Calculated properties

## tetragonal FrInO2 [#122], neutral vacancy on the oxygen sublattice, 32 atoms per supercell, pure elements as reference
r2SCAN results
ΔEf: 3.2 eV

## BeZn4S5 [R3m], (11-20) surface, 7.4 Å film
GAM results
calculated electronic band gap: 3.1 eV

## Pb7SSe2Te4 [P1], As substituting for Te (site 4 of 4), 1 in 8
LDA results
substitutional energy: 1.0 eV

## monoclinic Ba11Sr3 [#12]
PBEsol results
DOS near EF (about ±0.4 eV): 1.720 states/eV per atom

## monoclinic Au6Sn2Bi [#15], antimony substituting for bismuth, 1/4 substitution
r2SCAN results
substitutional energy: 0.1 eV

## monoclinic Ru2AgCuNi2 [#6]
HSE06 results
DOS near EF (about ±0.4 eV): 0.379 states/eV per atom
spin polarization near the Fermi level: -36.42 %
largest single-site spin moment (m_max): 1.927 μ_B

## Mn5Si [P-62m]
r2SCAN results
bulk modulus B0: 295 GPa

## monoclinic ZrSn3S7Se [#6]
RS-DDH results
calculated width of the largest electronic gap close to EF: 1.208 eV
calculated HOMO-LUMO energy gap ΔEHL: 1.208 eV

## LuMnO3 [Pnma], Pb substituting for Mn, 25% Pb
r2SCAN results
total magnetic moment per cell: 11 μ_B
largest single-site spin moment (m_max): 3.332 μ_B

## Sr2NiTaO6 [I4/m], neutral O vacancy (6-fold site), 40-atom cell
PBEsol results
DOS near EF (about ±0.4 eV): 0.197 states/eV per atom
spin polarization near the Fermi level: 56.81 %
total magnetic moment per cell: 3.974 μ_B
largest single-site spin moment (m_max): 1.119 μ_B

## orthorhombic Ba2Au2Sn [#71], (010) slab, slab thickness = 9.6 Å
r2SCAN results
work function: 3.3 eV

## MnFe2CoPt2 [P4mm]
r2SCAN results
total magnetic moment per atom: 1.9 μ_B/atom

## tetragonal TaVSi2AsP [#99]
r2SCAN results
average volume per atom: 15 Å3/atom

## monoclinic Ca2BiF [#14], (001) slab, slab thickness = 13.8 Å
HSE06 results
surface energy γ: 0.4 J/m²

## rhombohedral ordered KHf0.25Ti0.75S2 [#166]
PBEsol results
calculated electronic band gap: 0.0 eV

## hexagonal TiVC2 [#194]
HSE06 results
DOS near EF (about ±0.2 eV): 0.498 states/eV per atom

## hexagonal Ta2Co3Si [#194], (10-10) slab, slab thickness = 4.2 Å
HSE06 results
calculated electronic band gap: 0.0 eV

## Ga3N2P [P3m1], neutral Ga vacancy (next to 3 N), 24-atom cell
TM results
DOS near EF (about ±0.4 eV): 0.295 states/eV per atom

## monoclinic Zr3Nb2N5 [#12], (100) slab, slab thickness = 18.4 Å
r2SCAN results
surface energy γ: 2.5 J/m²

## AgAsS [Pnma], (001) surface, 14.8 Å film
r2SCAN results
work function: 4.8 eV

## Ta5Ti3C8 [R3m]
MACE-MPA-0 (machine-learned potential) results
stiffness matrix element C44: 237.7 GPa
ν (Hill average): 0.232

## Ni8Zn3Hg3Ge2 [Amm2]
PBEsol results
DOS near EF (about ±0.4 eV): 0.582 states/eV per atom

## In2AlF6 [C2/m]
optPBE-vdW results
calculated electronic band gap: 0.0 eV

## Cu5Zn2Al, (100) film, about 7 Å thick ({110} on the underlying tetragonal axes), with Ga for the outermost Al
HISS results
work function: 4.3 eV